Q: What does DFT-r2SCAN give for a Zn atom (bonded to 5 O; to 4 O without the defect; 2.36 Å from the defect) at interstitial H (charge -1; as a hydroxyl; nearest metals Zn at 2.2 Å, Zn at 2.3 Å, Zn at 2.3 Å, Zn at 2.4 Å and Zn at 2.5 Å) in amorphous Ga-Zn oxide (Ga:Zn = 1:5) (remark: such values missed their lab check; a learned potential made the glass; it may ionize in a larger cell; metals trap two of the electrons, and in HSE06 such forms are almost never as stable as charge +1)?
A: The C_Q(⁶⁷Zn) is 17.0 MHz and the asymmetry parameter η of the electric field gradient tensor is 0.23.